Calculated properties

[r2SCAN] HfO2: monoclinic HfO2 with 3 C, 1 F and 1 H added, and 3 O removed, in charge state +2, structure 95853c: energy relative to the starting structure = -5.91 eV
[r2SCAN] Si: the Si(001) surface with 2 As, 1 P and 1 H added, structure fc901d: energy relative to the starting structure = -0.80 eV